Computed values

1. PdAlSn (F-43m): SCAN+rVV10 (remark: doubtful: it includes the strain energy of another functional's geometry) energy of mixing from PdAl2 and PdSn2 in the Fm-3m structure -15.18 meV/atom